First-principles data

1. amorphous form of In2O3, In atom (bonded to 5 O; 3.48 Å from the defect) at an O vacancy with one H 2.8 Å away (charge -1; as H on metal; the missing O was bonded to 4 In; the metals nearest to the vacant site are In at 1.8 Å, In at 2.1 Å, In at 2.1 Å, In at 2.6 Å and In at 3.7 Å): r2SCAN (remark: not checked against measurements; a learned potential made the glass; it may ionize in a larger cell; metals trap two of the electrons, and in HSE06 such forms are almost never as stable as charge +1; without the cell's charged background, about 0.2 eV higher per unit of positive charge; with the core hole its sign may differ) initial-state chemical shift of the In 1s binding energy from its mean in the defect-free film -0.12 eV, initial-state In 1s core-level binding energy shift relative to the same atom in the defect-free structure -0.04 eV
2. dissociation of adsorbed SiH3CH3 into adsorbed CH3 and SiH3 on the Si-terminated (112) surface of tetragonal MoSi2 carrying 4.0 N(CH3)2 per nm², 1.24 nm² cell: harmonic transition-state theory on RPBE//rev-vdW-DF2 (remark: an adsorbed state may be short-lived; the barrier may be too low, as DFT didn't follow the whole path) log10 of the reverse rate coefficient in s⁻¹ per surface site at 300 °C, for unit coverages of the reacting species 0.7